{"formula": "orthorhombic CoSeS", "sg": "Pmn21, no. 31", "xc": "r²SCAN", "computed insulating-spin bandgap [eV]": 1.54}
{"formula": "orthorhombic Ca5Cr3O12", "sg": "Pnma, no. 62", "xc": "r²SCAN+U", "computed insulating-spin bandgap [eV]": 3.85}
{"formula": "monoclinic CrNpOSe2", "sg": "C2/m, no. 12", "xc": "r²SCAN", "computed insulating-spin bandgap [eV]": 0.80}
{"formula": "NiPt2F11", "sg": "Ibam", "xc": "r²SCAN+U+rVV10", "computed insulating-spin bandgap [eV]": 2.10}
{"formula": "rhombohedral Cs2SrZn3F12", "sg": "R-3m, no. 166", "xc": "r²SCAN", "computed insulating-spin bandgap [eV]": 6.60}
{"formula": "monoclinic Ba3EuIr2O9", "sg": "C2/c, no. 15", "xc": "r²SCAN", "computed insulating-spin bandgap [eV]": 0.41}
{"formula": "cubic Cu3ZnFe4O12", "sg": "Im-3, no. 204", "xc": "r²SCAN+U", "computed insulating-spin bandgap [eV]": 0.47}
{"formula": "monoclinic NaCm2F8", "sg": "C2/m, no. 12", "xc": "r²SCAN", "computed insulating-spin bandgap [eV]": 5.19}
{"formula": "monoclinic La5Ti2O12", "sg": "C2/m, no. 12", "xc": "r²SCAN", "computed insulating-spin bandgap [eV]": 3.33}
{"formula": "rhombohedral Cs3Be2F8", "sg": "R-3m, no. 166", "xc": "r²SCAN", "computed insulating-spin bandgap [eV]": 8.60}
{"formula": "monoclinic InNp2Cl8", "sg": "C2/m, no. 12", "xc": "r²SCAN+rVV10", "computed insulating-spin bandgap [eV]": 2.81}
{"formula": "triclinic YAg2CuF8", "sg": "P-1, no. 2", "xc": "r²SCAN+U", "computed insulating-spin bandgap [eV]": 2.26}